Calculated properties

rhombohedral lithium fluoride (Li₂F) [#166]; r2SCAN+rVV10; calculated bandgap 0.00 eV
tetragonal Ti₂O₂F [#139]; r2SCAN; calculated bandgap 0.00 eV
orthorhombic potassium iodate [#33]; G0W0 with spin-orbit coupling; calculated bandgap 5.35 eV; vs measured: KIO3 (P1): optical gap = 4.02 eV (single crystal, 298 K, optical absorption edge)
2H-YCuO₂ [#194]; r2SCAN; calculated bandgap 2.96 eV; vs measured: YCuO2 (phase not stated): optical gap = 3.5 eV